Calculated properties

Crystal & Space group & Functional & Remark & RPBE adsorption energy of CO [eV] \\
\hline
Cu$_{3}$Br$_{2}$Cl(010) surface & Imm2 & RPBE & relaxed again to a volume 13% larger than its try's & -0.02 \\